Computed values

crystal & symmetry & case & functional & remark & result \\
\hline
rhombohedral Ni1 Rh1 Sb2 Ti2(11$\bar{2}$0) slab & R3m & 10.5 Å film & r2SCAN & doubtful: it includes the strain energy of another functional's geometry & surface energy σ 1.3 J/m2 \\
orthorhombic B1 Cu1 Se2 & Pna2$_{1}$ & Cl-for-Se substitution ($\mathrm{Cl_{Se}}$) (site 1 of 2), 1 in 16 & HSE06 & doubtful: it includes the strain energy of another functional's geometry & substitution energy 1.5 eV \\
tetragonal Ag1 La1 Y1 Zn1 & P4mm & - & PBEsol & - & volume per atom 24 Å^3/atom \\
K3RbCdP2 & R3m & - & SCAN+rVV10 & - & volume per atom 36 Å^3/atom \\